| formula | symmetry | system | method | remark | net spin magnetisation per cell [Bohr magnetons] | highest spin moment of any atom [Bohr magnetons] |
|---|---|---|---|---|---|---|
| W2Mo3S3Se7 | Cm | chlorine-on-sulfur substitution (site 3 of 3), 1/6 substitution | rVV10 | doubtful: it relaxed to a cell whose proportions differ from the given one's by over 8% | 0.549 | 0.248 |
| ScCu2InO4 | P-3m1 | N substituting for O (site 2 of 2), 25% N | LDA (VWN) | doubtful: the moment doesn't fit the electron count, so bands are partly filled on this k-mesh | 0.742 | 0.270 |
| TiBr3 | - | Ru substituting for Ti in a sheet, 1 in 8 | PBEsol | - | 6 | 0.821 |
| Sc2InN3 | P-3m1 | neutral native nitrogen interstitial, +3% biaxial strain in the (0001) plane (cubic {111}), 24-atom supercell | PBE | - | 1 | 0.258 |
| MnSe | P-3m1 | neutral selenium monovacancy, 36 atoms/cell | LDA | - | 0.000 | 4.424 |
| Si3Ge3N8 | Pm | carbon-on-nitrogen substitution (site 5 of 8), 12.5% C doping | r²SCAN | - | 1 | 0.244 |
| MgZnO2 | R-3m | neutral zinc monovacancy, 28 atoms/cell | LDA | doubtful: the moment doesn't fit the electron count, so bands are partly filled on this k-mesh | 1.503 | 0.074 |
| graphite (C) | P6_3/mmc | neutral single vacancy (site 1 of 2), 48 atoms/cell | rev-vdW-DF2 | doubtful | 0.484 | 0.077 |